DFT results

formula, symmetry, system, functional, remark, axial ¹⁰⁵Pd hyperfine coupling b (A∥ = a + 2b) [MHz]
diamond cubic Si, Fd-3m, "Pd on Si's site next to interstitial H, charge 0, spin 1/2, about C1 symmetry, nucleus: Pd with 1 H at 1.66 Å and 4 Si at 2.33 to 2.44 Å, part of the defect, 2.41 Å from the atom with the most spin", hybrid DFT (HSE06), "transition-metal guests' couplings missed their lab check; the orbital term is left out, and may be large", -23.0